DFT results

r2SCAN+rVV10//rev-vdW-DF2 run on (111)-oriented ZrSi₂ surface in Cmcm, outer planes as cut: Zr/Zr/Si/Si2 at depths of 0.0/0.7/0.9/1.7 Å, axes: 3.7 × 14.8 × 3.7 Å (remark: not checked against measurements) finished: work function Φ = 3.0 eV; vs measured: ZrSi2 (Cmcm): work function 3.8 eV (298 K)
ωB97M-V//ωB97X-D3(BJ) run on gas-phase dissociative ionization e⁻ + SnMe(OMe)2 → Sn(OMe)2 + CH3⁺ + 2 e⁻ (remark: not checked against measurements) finished: minimum energy thermochemically required for the reaction at 0 K = 10.52 eV